{"formula": "BiBr6Li2Tl", "sg": "R-3, rhombohedral", "xc": "DFT (r2SCAN)", "remark": "doubtful", "electron band mass [m0]": 0.63}
{"formula": "Pt2NiZn", "sg": "Cmmm", "xc": "PET-OMat-S (machine-learned potential)", "G_VRH [GPa]": 70.31, "isotropic Young's modulus in the Voigt–Reuss–Hill (VRH) scheme [GPa]": 188.0, "Poisson's ratio (Voigt–Reuss–Hill average)": 0.337, "polycrystalline longitudinal sound velocity [km/s]": 4.315, "polycrystalline shear wave velocity [km/s]": 2.140, "Θ_D (elastic) [K]": 297.4}